DFT results

At the HSE06 level, the Mg_Y defect in GaY3S6 [Cmc2_1, no. 36] (site multiplicity 8, Wyckoff letter b, coordinates 0.18, 0.4, 0.09) shows a transition level above valence band (+1/-1) of 1.10 eV and a transition level below conduction band (+1/-1) of 1.99 eV.

At the r2SCAN with HSE06 band edges level, the V_Si defect in δ′-SrSiO3 (Wyckoff 4e, x = 0.16, y = 0.09, z = 0.41) shows a transition level above valence band (+2/+1) of 0.35 eV, a transition level below conduction band (+2/+1) of 6.16 eV, a transition level above valence band (+1/0) of 1.23 eV, a transition level below conduction band (+1/0) of 5.28 eV, a transition level above valence band (0/-1) of 2.12 eV and a transition level below conduction band (0/-1) of 4.39 eV.

At the HSE06 level, the Ca_Al-V_Al associate in alpha-Al2O3 (remark: Ca_Al–v_Al(-4) may not be converged; Ca_Al–v_Al can rearrange into a lower defect) shows a transition level above valence band (-3/-4) of 2.74 eV and a transition level below conduction band (-3/-4) of 5.36 eV.

According to HSE06, the La_Ca defect in antiperovskite SnCa3O has a transition level above valence band (+1/0) of 0.37 eV and a transition level below conduction band (+1/0) of 0.00 eV.

At the r2SCAN with HSE06 band edges level, Fe on Zr's site in tetragonal SrZrO3 [I4/mcm] (remark: further charges may be stable; The perfect crystal gains by a distortion that a defect or a carrier set off in another calculation, so it is probably unstable at 0 K, and these numbers are for the undistorted form) shows a transition level above valence band (-1/-2) of 4.00 eV and a transition level below conduction band (-1/-2) of 1.22 eV.

According to PBE0, N on O's site next to Nb on Zr's site in monoclinic ZrO2 [P21/c] (remark: N_O–Nb_Zr(+5) may not be converged) has a transition level above valence band (+5/+3) of 1.73 eV.

According to HSE06, the Si_Ga defect in Ga4MgO7 [C2/c, no. 15] (8f site at (0.15, 0.08, 0.83)) has a transition level above valence band (+1/0) of 4.47 eV and a transition level below conduction band (+1/0) of 0.04 eV.

According to r2SCAN with HSE06 band edges, F on S's site in tetragonal SiS2 [I-42d] has a transition level above valence band (+1/0) of 2.04 eV, a transition level below conduction band (+1/0) of 2.16 eV, a transition level above valence band (0/-1) of 2.99 eV and a transition level below conduction band (0/-1) of 1.21 eV.

At the r2SCAN with HSE06 band edges level, the C_N defect in Ga2MgGeN4 [I-42m, no. 121] shows a transition level above valence band (+1/0) of 0.20 eV, a transition level below conduction band (+1/0) of 3.22 eV, a transition level above valence band (0/-1) of 1.81 eV and a transition level below conduction band (0/-1) of 1.61 eV.

According to HSE06, the V_O defect in HfCaSiO5 [C2/c, no. 15] (Wyckoff 4e, x = 0, y = 0.09, z = 0.25) (remark: further charges may be stable) has a transition level above valence band (+2/+1) of 4.09 eV, a transition level below conduction band (+2/+1) of 2.62 eV, a transition level above valence band (+1/0) of 5.11 eV, a transition level below conduction band (+1/0) of 1.60 eV, a transition level above valence band (0/-1) of 6.14 eV and a transition level below conduction band (0/-1) of 0.57 eV.

At the r2SCAN level, Sr on Hf's site next to W on Hf's site in monoclinic HfO2 [P21/c] shows a transition level above valence band (0/-1) of 2.73 eV, a transition level above valence band (-1/-2) of 3.32 eV and a transition level above valence band (-2/-3) of 4.74 eV.

According to HSE06, Ni on La's site in LaSeF [P63/mmc] has a transition level above valence band (0/-1) of 0.10 eV, a transition level below conduction band (0/-1) of 2.53 eV, a transition level above valence band (-1/-2) of 2.04 eV and a transition level below conduction band (-1/-2) of 0.58 eV.